{"compound": "CaPtTeO6", "space_group": "P312", "method": "DFT (r2SCAN)", "net magnetic moment [μB/atom]": 0.00}
{"compound": "ordered CdTe₀.₅Se₀.₂₅S₀.₂₅", "space_group": "No. 121", "method": "HSE06+D3", "net magnetic moment [μB/atom]": 0.00}